{"compound": "amorphous SiO2 with 4.1 OH/nm²", "system": "RuO4 adsorbed on a full inhibitor layer of (dimethylamino)trimethylsilane (bound by SiMe3(NMe2) + H* → SiC3H9* + C2H7N; 2.8 per nm²), less one molecule per cell,, supercell area 1.45 nm², p_gas = 10 Pa", "method": "transition-state theory on optB88-vdW//r2SCAN+rVV10", "remark": "not checked against measurements; one patch of a glass that a learned potential made; the slab has a lower form; with estimated vibrations", "base-10 logarithm of the equilibrium fractional coverage of the intact adsorbate at 250 °C, without reactions": -6.8}
{"compound": "Ru (0001), bare", "system": "HfCl4 adsorbed on a full inhibitor layer of benzotriazole (bound by benzotriazole → C6H5N3*; 1.9 per nm²), less one molecule per cell,, supercell area 1.57 nm², p_gas = 10 Pa", "method": "transition-state theory on optB88-vdW//r2SCAN+rVV10", "remark": "not checked against measurements; with estimated vibrations", "base-10 logarithm of the equilibrium fractional coverage of the intact adsorbate at 250 °C, without reactions": 0.0}
{"compound": "non-crystalline Si3N4 with 4.3 surface NH2 and 4.3 surface NH per square nanometer", "system": "MoO2Cl2 adsorbed on a full inhibitor layer of benzoic acid (bound by PhCOOH + NH2* → C7H5O2* + NH3; 4.3 per nm²), less one molecule per cell,, supercell area 1.16 nm², p_gas = 10 Pa", "method": "transition-state theory on HSE06-D3(BJ)//r2SCAN+rVV10", "remark": "not checked against measurements; one patch of a glass that a learned potential made; the slab has a lower form; with estimated vibrations", "base-10 logarithm of the equilibrium fractional coverage of the intact adsorbate at 400 °C, without reactions": -7.7}
{"compound": "amorphous Al2O3 with 7.2 OH per nm²", "system": "tricarbonyl(cycloheptatriene)molybdenum adsorbed on a full inhibitor layer of aniline (bound by aniline + OH* → C6H6N* + H2O; 4.5 per nm²), 1.11 nm² cell, gas at 10 Pa", "method": "transition-state theory on HSE06-D3(BJ)//r2SCAN+rVV10", "remark": "not checked against measurements; one patch of a glass that a learned potential made; the slab has a lower form; with estimated vibrations", "base-10 logarithm of the equilibrium fractional coverage of the intact adsorbate at 250 °C, without reactions": -8.8}
{"compound": "W (110), bare", "system": "tetrakis(dimethylamido)hafnium adsorbed on a full inhibitor layer of benzotriazole (bound by benzotriazole → C6H5N3*; 2.0 per nm²), less one molecule per cell,, supercell area 1.48 nm², p_gas = 10 Pa", "method": "transition-state theory on r2SCAN+rVV10", "remark": "not checked against measurements; with estimated vibrations", "base-10 logarithm of the equilibrium fractional coverage of the intact adsorbate at 250 °C, without reactions": 0.0}
{"compound": "amorphous TiO2 with 4.1 OH per nm²", "system": "tricarbonyl(cycloheptatriene)molybdenum adsorbed, 1.46 nm² cell, gas at 10 Pa", "method": "transition-state theory on HSE06-D3(BJ)//r2SCAN+rVV10", "remark": "not checked against measurements; one patch of a glass that a learned potential made", "base-10 logarithm of the equilibrium fractional coverage of the intact adsorbate at 250 °C, without reactions": -3.3}
{"compound": "amorphous HfO2 with 6.7 OH per nm²", "system": "(cyclopentadienyl)tris(dimethylamido)hafnium adsorbed on a full inhibitor layer of iodoethane (bound by EtI → C2H5* + I*; 1.7 per nm²), less one molecule per cell,, 1.19 nm² cell, gas at 10 Pa", "method": "transition-state theory on r2SCAN+rVV10", "remark": "not checked against measurements; one patch of a glass that a learned potential made; with estimated vibrations", "base-10 logarithm of the equilibrium fractional coverage of the intact adsorbate at 250 °C, without reactions": -3.1}
{"compound": "clean (100) surface of TiN", "system": "bis(cyclopentadienyl)ruthenium adsorbed on a full inhibitor layer of butylphosphonic acid (bound by BuPO3H2 → PC4H10O3* + ½ H2; 5.6 per nm²), supercell area 1.78 nm², p_gas = 10 Pa", "method": "transition-state theory on r2SCAN+rVV10", "remark": "not checked against measurements; its electronic state is in doubt; with estimated vibrations", "base-10 logarithm of the equilibrium fractional coverage of the intact adsorbate at 250 °C, without reactions": -8.9}
{"compound": "Mo (110), bare", "system": "MoO2Cl2 adsorbed on a full inhibitor layer of pivalic acid (bound by tBuCOOH → C5H9O* + O* + ½ H2; 2.6 per nm²), supercell area 1.54 nm², p_gas = 10 Pa", "method": "transition-state theory on rev-vdW-DF2//r2SCAN+rVV10", "remark": "not checked against measurements; it binds more strongly between the inhibitors; with estimated vibrations", "base-10 logarithm of the equilibrium fractional coverage of the intact adsorbate at 400 °C, without reactions": -10.7}
{"compound": "bare Cu(111)", "system": "tricarbonyl(trimethylenemethane)ruthenium adsorbed on a full inhibitor layer of 1-hexyne (bound by BuCCH → C6H9* + ½ H2; 6.1 per nm²), 1.48 nm² cell, gas at 10 Pa", "method": "transition-state theory on rev-vdW-DF2//r2SCAN+rVV10", "remark": "not checked against measurements; with estimated vibrations", "base-10 logarithm of the equilibrium fractional coverage of the intact adsorbate at 250 °C, without reactions": -12.2}
{"compound": "2×1-reconstructed Si(100) with both atoms of each dimer terminated by one H apiece", "system": "methoxo(methyl)bis(methylcyclopentadienyl)hafnium adsorbed, supercell area 1.18 nm², p_gas = 10 Pa", "method": "transition-state theory on ωB97M-V//r2SCAN+rVV10", "remark": "not checked against measurements", "base-10 logarithm of the equilibrium fractional coverage of the intact adsorbate at 250 °C, without reactions": -7.4}